Computed values

Rb2Pb2Si2O7 in P-3m1, no. 164 by DFT (r2SCAN) -> number of electrons in occupied 3p states per Si atom 0.9, VBM-referenced center of mass of the occupied Si 3p partial DOS -3.75 eV, number of electrons in occupied 2p states per O atom 5.1, VBM-referenced center of mass of the occupied O 2p partial DOS -2.07 eV
SnP4O11 in P21/c, no. 14 by DFT (r2SCAN) -> number of electrons in occupied 5s states per Sn atom 1.9, VBM-referenced center of mass of the occupied Sn 5s partial DOS -2.70 eV, number of electrons in occupied 5p states per Sn atom 0.8, VBM-referenced center of mass of the occupied Sn 5p partial DOS -5.07 eV, number of electrons in occupied 3p states per P atom 1.1, VBM-referenced center of mass of the occupied P 3p partial DOS -6.90 eV
LuAu3Al7 in R-3c by DFT (r2SCAN) -> number of electrons in occupied 5d states per Lu atom 2.3, DOS-weighted average of E − E_F over occupied Lu 5d states -2.67 eV, number of electrons in occupied 4f states per Lu atom 14, DOS-weighted average of E − E_F over occupied Lu 4f states -5.42 eV, number of electrons in occupied 5d states per Au atom 9.5, DOS-weighted average of E − E_F over occupied Au 5d states -6.23 eV
CrMnPtZn in F-43m, no. 216 by DFT (r2SCAN) -> number of electrons in occupied 3d states per Cr atom 5.1, DOS-weighted average of E − E_F over occupied Cr 3d states -2.46 eV, number of electrons in occupied 3d states per Mn atom 5.5, DOS-weighted average of E − E_F over occupied Mn 3d states -3.32 eV, number of electrons in occupied 5d states per Pt atom 9.2, DOS-weighted average of E − E_F over occupied Pt 5d states -4.01 eV
La4ZrN5 in I4, no. 79 by DFT (r2SCAN) -> number of electrons in occupied 2p states per N atom 4.0, DOS-weighted average of E − E_F over occupied N 2p states -2.91 eV
Ca4Ag3In in R-3m, no. 166 by DFT (r2SCAN) -> number of electrons in occupied 4d states per Ag atom 9.9, DOS-weighted average of E − E_F over occupied Ag 4d states -4.84 eV, number of electrons in occupied 5s states per In atom 1.6, DOS-weighted average of E − E_F over occupied In 5s states -5.15 eV, number of electrons in occupied 5p states per In atom 3.6, DOS-weighted average of E − E_F over occupied In 5p states -1.10 eV
CdInSbSe in R3m by r²SCAN+rVV10 -> number of electrons in occupied 4d states per Cd atom 10, VBM-referenced center of mass of the occupied Cd 4d partial DOS -8.85 eV, number of electrons in occupied 5s states per In atom 1.1, VBM-referenced center of mass of the occupied In 5s partial DOS -6.09 eV, number of electrons in occupied 5p states per In atom 1.8, number of electrons in occupied 5s states per Sb atom 1.5
Rb3BiCd2O6 in C2/m, no. 12 by DFT (r2SCAN) -> number of electrons in occupied 4p states per Rb atom 5.9, VBM-referenced center of mass of the occupied Rb 4p partial DOS -10.08 eV, number of electrons in occupied 6s states per Bi atom 1.0, VBM-referenced center of mass of the occupied Bi 6s partial DOS -8.35 eV, number of electrons in occupied 6p states per Bi atom 1.2, VBM-referenced center of mass of the occupied Bi 6p partial DOS -3.26 eV
Tl4Bi3InS8 in R-3m by r²SCAN+rVV10 -> number of electrons in occupied 5s states per In atom 1.0, VBM-referenced center of mass of the occupied In 5s partial DOS -6.50 eV, number of electrons in occupied 5p states per In atom 1.5, number of electrons in occupied 3p states per S atom 4.6, VBM-referenced center of mass of the occupied S 3p partial DOS -2.84 eV
elpasolite Cs2LiCeBr6 by r²SCAN+U -> number of electrons in occupied 5p states per Cs atom 6.0, VBM-referenced center of mass of the occupied Cs 5p partial DOS -7.95 eV, number of electrons in occupied 5d states per Ce atom 1.7, number of electrons in occupied 4f states per Ce atom 1.2, VBM-referenced center of mass of the occupied Ce 4f partial DOS -0.17 eV, number of electrons in occupied 4p states per Br atom 5.6
Tl2NiCl8 in C2/m, no. 12 by r²SCAN+U+rVV10 -> number of electrons in occupied 6s states per Tl atom 1.0, VBM-referenced center of mass of the occupied Tl 6s partial DOS -5.72 eV, number of electrons in occupied 6p states per Tl atom 1.3, number of electrons in occupied 3d states per Ni atom 8.3, VBM-referenced center of mass of the occupied Ni 3d partial DOS -2.78 eV, number of electrons in occupied 3p states per Cl atom 5.4
Li4UF8 in Pnma, no. 62 by r²SCAN+U -> number of electrons in occupied 6d states per U atom 1.2, VBM-referenced center of mass of the occupied U 6d partial DOS -5.75 eV, number of electrons in occupied 5f states per U atom 2.6, VBM-referenced center of mass of the occupied U 5f partial DOS -1.08 eV, number of electrons in occupied 2p states per F atom 5.6, VBM-referenced center of mass of the occupied F 2p partial DOS -4.64 eV
Ba2PtCuZn6 in R-3m, no. 166 by DFT (r2SCAN) -> number of electrons in occupied 3d states per Zn atom 10, DOS-weighted average of E − E_F over occupied Zn 3d states -7.47 eV
BaCuZnGa in R3m by DFT (r2SCAN) -> number of electrons in occupied 4s states per Ga atom 1.6, DOS-weighted average of E − E_F over occupied Ga 4s states -6.37 eV, number of electrons in occupied 4p states per Ga atom 3.3, DOS-weighted average of E − E_F over occupied Ga 4p states -2.43 eV
Sr2FeVO6 in P4/mmm, no. 123 by r²SCAN+U -> number of electrons in occupied 3d states per Fe atom 5.7, DOS-weighted average of E − E_F over occupied Fe 3d states -5.74 eV, number of electrons in occupied 3d states per V atom 2.9, DOS-weighted average of E − E_F over occupied V 3d states -4.78 eV, number of electrons in occupied 2p states per O atom 5.1, DOS-weighted average of E − E_F over occupied O 2p states -3.23 eV
Pd4CuZn3 in I4/mmm, no. 139 by DFT (r2SCAN) -> number of electrons in occupied 4d states per Pd atom 9.6, DOS-weighted average of E − E_F over occupied Pd 4d states -3.32 eV, number of electrons in occupied 3d states per Cu atom 9.8, DOS-weighted average of E − E_F over occupied Cu 3d states -2.46 eV, number of electrons in occupied 3d states per Zn atom 10, DOS-weighted average of E − E_F over occupied Zn 3d states -7.49 eV
Y2CuInTe4 in Cmcm, no. 63 by r²SCAN+rVV10 -> number of electrons in occupied 4d states per Y atom 1.9, number of electrons in occupied 3d states per Cu atom 9.8, VBM-referenced center of mass of the occupied Cu 3d partial DOS -2.56 eV, number of electrons in occupied 5s states per In atom 1.9, VBM-referenced center of mass of the occupied In 5s partial DOS -3.61 eV, number of electrons in occupied 5p states per In atom 1.1
YTiRuSi2 in I-4m2, no. 119 by DFT (r2SCAN) -> number of electrons in occupied 4d states per Y atom 2.1, DOS-weighted average of E − E_F over occupied Y 4d states -2.49 eV, number of electrons in occupied 3d states per Ti atom 2.9, DOS-weighted average of E − E_F over occupied Ti 3d states -1.91 eV, number of electrons in occupied 4d states per Ru atom 7.4, DOS-weighted average of E − E_F over occupied Ru 4d states -2.45 eV
Ba8Bi5Sb in I-4, no. 82 by r²SCAN+rVV10 -> number of electrons in occupied 5s states per Sb atom 1.8, DOS-weighted average of E − E_F over occupied Sb 5s states -7.68 eV, number of electrons in occupied 5p states per Sb atom 4.8, DOS-weighted average of E − E_F over occupied Sb 5p states -0.83 eV
CaLaAgF6 in P3, no. 143 by DFT (r2SCAN) -> number of electrons in occupied 2p states per F atom 5.6, VBM-referenced center of mass of the occupied F 2p partial DOS -3.29 eV
Y5In in Cm by DFT (r2SCAN) -> number of electrons in occupied 4d states per Y atom 2.0, DOS-weighted average of E − E_F over occupied Y 4d states -1.01 eV, number of electrons in occupied 5s states per In atom 1.2, DOS-weighted average of E − E_F over occupied In 5s states -5.58 eV, number of electrons in occupied 5p states per In atom 2.4, DOS-weighted average of E − E_F over occupied In 5p states -1.76 eV
Ag3TaF8 in C2/c, no. 15 by DFT (r2SCAN) -> number of electrons in occupied 4d states per Ag atom 9.9, VBM-referenced center of mass of the occupied Ag 4d partial DOS -0.73 eV, number of electrons in occupied 5d states per Ta atom 2.0, VBM-referenced center of mass of the occupied Ta 5d partial DOS -5.91 eV, number of electrons in occupied 2p states per F atom 5.6, VBM-referenced center of mass of the occupied F 2p partial DOS -4.15 eV
WMnAs2 in Pmn21, no. 31 by DFT (r2SCAN) -> number of electrons in occupied 5d states per W atom 5.2, DOS-weighted average of E − E_F over occupied W 5d states -2.93 eV, number of electrons in occupied 3d states per Mn atom 5.7, DOS-weighted average of E − E_F over occupied Mn 3d states -3.00 eV, number of electrons in occupied 4s states per As atom 1.6, DOS-weighted average of E − E_F over occupied As 4s states -12.05 eV
Cd2Cl3F in C2/m, no. 12 by r²SCAN+rVV10 -> number of electrons in occupied 4d states per Cd atom 10, VBM-referenced center of mass of the occupied Cd 4d partial DOS -6.20 eV, number of electrons in occupied 3p states per Cl atom 5.6, VBM-referenced center of mass of the occupied Cl 3p partial DOS -1.35 eV, number of electrons in occupied 2p states per F atom 5.8, VBM-referenced center of mass of the occupied F 2p partial DOS -2.45 eV
SnSe2 in Ibam, no. 72 by r²SCAN+rVV10 -> number of electrons in occupied 5s states per Sn atom 1.3, VBM-referenced center of mass of the occupied Sn 5s partial DOS -7.60 eV, number of electrons in occupied 5p states per Sn atom 2.0, number of electrons in occupied 4p states per Se atom 4.5, VBM-referenced center of mass of the occupied Se 4p partial DOS -1.84 eV
Sr3Au8Al3 in C2/m, no. 12 by DFT (r2SCAN) -> number of electrons in occupied 5d states per Au atom 9.7, DOS-weighted average of E − E_F over occupied Au 5d states -4.89 eV, number of electrons in occupied 3p states per Al atom 2.6, DOS-weighted average of E − E_F over occupied Al 3p states -3.39 eV
BaPd2SbP in I4/mmm, no. 139 by DFT (r2SCAN) -> number of electrons in occupied 5p states per Ba atom 6.0, DOS-weighted average of E − E_F over occupied Ba 5p states -13.24 eV, number of electrons in occupied 4d states per Pd atom 9.3, DOS-weighted average of E − E_F over occupied Pd 4d states -3.05 eV, number of electrons in occupied 5s states per Sb atom 1.7, DOS-weighted average of E − E_F over occupied Sb 5s states -9.46 eV
C13H14Cl2N2O2RuS in P-1, no. 2 by r²SCAN+rVV10 -> number of electrons in occupied 3p states per Cl atom 5.6, VBM-referenced center of mass of the occupied Cl 3p partial DOS -1.69 eV
YRuZn2 in P21/m by DFT (r2SCAN) -> number of electrons in occupied 4d states per Y atom 2.4, DOS-weighted average of E − E_F over occupied Y 4d states -2.29 eV, number of electrons in occupied 4d states per Ru atom 7.9, DOS-weighted average of E − E_F over occupied Ru 4d states -1.78 eV, number of electrons in occupied 3d states per Zn atom 9.9, DOS-weighted average of E − E_F over occupied Zn 3d states -7.19 eV
La2Rh5Cu2Sb in P4/mbm, no. 127 by DFT (r2SCAN) -> number of electrons in occupied 3d states per Cu atom 9.6, DOS-weighted average of E − E_F over occupied Cu 3d states -3.06 eV, number of electrons in occupied 5s states per Sb atom 1.5, DOS-weighted average of E − E_F over occupied Sb 5s states -10.02 eV, number of electrons in occupied 5p states per Sb atom 3.3, DOS-weighted average of E − E_F over occupied Sb 5p states -3.71 eV
Li3Cr2ZrS6 in C2/m, no. 12 by DFT (r2SCAN) -> number of electrons in occupied 3d states per Cr atom 4.7, DOS-weighted average of E − E_F over occupied Cr 3d states -3.16 eV, number of electrons in occupied 4d states per Zr atom 2.6, number of electrons in occupied 3p states per S atom 4.9, DOS-weighted average of E − E_F over occupied S 3p states -4.30 eV
SrSiTeO6 in P312 by DFT (r2SCAN) -> number of electrons in occupied 3p states per Si atom 0.8, VBM-referenced center of mass of the occupied Si 3p partial DOS -4.22 eV, number of electrons in occupied 5s states per Te atom 0.7, VBM-referenced center of mass of the occupied Te 5s partial DOS -9.09 eV, number of electrons in occupied 5p states per Te atom 1.3, VBM-referenced center of mass of the occupied Te 5p partial DOS -4.87 eV